* wurtzite-structure ZnO with 25% of its cation sites occupied by Mg, zero stress, single Zn₃₆Mg₁₂O₄₈ SQS, homogeneous polarization switching via the nonpolar h-BN-like phase: LDA (remark: not checked against measurements) switching barrier 72.1 meV per formula unit, energy of the reversed state relative to the start, with the dopants left in place 0.0 meV per formula unit
* wurtzite AlN with B on 12.5% of the cation sites and Y on 12.5% of the cation sites, stress-free, one quasi-random Al36B6Y6N48 cell, uniform polarization reversal through the layered hexagonal structure: HSE06 on r2SCAN+rVV10 geometries (remark: not checked against measurements) switching barrier 275.5 meV per formula unit
* polar orthorhombic (Pca21) HfO2 with Y on 12.5% of the cation sites, Ce on 6.25% of the cation sites and compensating vacancies on 3.12% of the O sites, stress-free, one quasi-random Hf26Y4Ce2O62 cell, lowest unconstrained path found for polarization reversal in 32 formula units: r2SCAN+rVV10 (remark: not checked against measurements; the polar phase is strongly distorted) switching barrier 72.1 meV per formula unit
* ZrO₂:Sm (Pca2₁, 6.25% cation-site substitution, 1.56% of O sites vacant for charge balance), zero stress, single Zr₃₀Sm₂O₆₃ SQS, homogeneous polarization switching via the tetragonal phase: r2SCAN (remark: not checked against measurements) switching barrier 35.6 meV per formula unit, energy of the reversed state relative to the start, with the dopants left in place 23.6 meV per formula unit, spontaneous polarization (half the charge switched along c) 45.4 μC/cm²
* polar orthorhombic ZrO₂ (space group Pca2_1) with 3.12% of the cations replaced by La and 3.12% by Ta, zero stress, single Zr₃₀LaTaO₆₄ SQS, homogeneous polarization switching via the tetragonal phase: r2SCAN (remark: not checked against measurements) switching barrier 37.5 meV per formula unit, energy of the reversed state relative to the start, with the dopants left in place -4.0 meV per formula unit, spontaneous polarization (half the charge switched along c) 50.3 μC/cm²
* wurtzite AlN co-doped with Mg (8.33% of cation sites) and Si (8.33% of cation sites), cell relaxed to zero stress, single Al₄₀Mg₄Si₄N₄₈ SQS, lowest-energy polarization inversion path found with no imposed uniformity, 48 f.u.: PBEsol (remark: not checked against measurements) switching barrier 84.3 meV per formula unit
* wurtzite-structure Al₀.₈₃Sc₀.₁₇N with 2.08% of its cation sites occupied by In, cell relaxed to zero stress, single Al₃₉Sc₈InN₄₈ SQS, lowest-energy polarization inversion path found with no imposed uniformity, 48 f.u.: r2SCAN+rVV10 (remark: not checked against measurements) switching barrier 81.0 meV per formula unit
* polar orthorhombic (Pca21) Hf0.5Zr0.5O2 with Gd on 6.25% of the cation sites and compensating vacancies on 1.56% of the O sites, (111) film at +3% biaxial strain, one quasi-random Hf15Zr15Gd2O63 cell, lowest unconstrained path found for polarization reversal in 32 formula units: r2SCAN+rVV10 (remark: not checked against measurements) switching barrier 12.1 meV per formula unit
* wurtzite ZnO with Be on 33.3% of the cation sites, stress-free, one quasi-random Zn32Be16O48 cell, lowest unconstrained path found for polarization reversal in 48 formula units: HSE06 on r2SCAN+rVV10 geometries (remark: not checked against measurements) switching barrier 45.7 meV per formula unit
* wurtzite-structure Al₀.₇₅Sc₀.₂₅N with 4.17% of its cation sites occupied by Y, cell relaxed to zero stress, single Al₃₄Sc₁₂Y₂N₄₈ SQS, lowest-energy polarization inversion path found with no imposed uniformity, 48 f.u.: HSE06 on r2SCAN+rVV10 geometries (remark: not checked against measurements) switching barrier 67.2 meV per formula unit
* polar orthorhombic ZrO₂ (space group Pca2_1) with 6.25% of the cations replaced by Lu and 6.25% by Ta, stress-free, single Zr₂₈Lu₂Ta₂O₆₄ special quasirandom structure, collective polarization reversal through the Pbcm intermediate with oxygen crossing the cation planes: r2SCAN (remark: not checked against measurements) switching barrier 141.0 meV per formula unit, energy of the reversed state relative to the start, with the dopants left in place -0.3 meV per formula unit, spontaneous polarization (half the charge switched along c) 68.1 μC/cm²
* polar orthorhombic (Pca21) ZrO2 with Sb on 18.8% of the cation sites and compensating vacancies on 4.69% of the O sites, stress-free, one quasi-random Zr26Sb6O61 cell, uniform polarization reversal with oxygen crossing the cation planes, through Pbcm: r2SCAN+rVV10 (remark: not checked against measurements) switching barrier 148.7 meV per formula unit, energy of the reversed state relative to the start, with the dopants left in place 52.9 meV per formula unit, spontaneous polarization (half the charge switched along c) 73.1 μC/cm²